First-principles data

* CoNiB2 (space group Amm2): MACE-MPA-0 (machine-learned potential) volume 8 Å^3/atom
* Al2BPAs2 (space group P3m1), (11-20) surface, 3.7 Å film: LDA IP 5.1 eV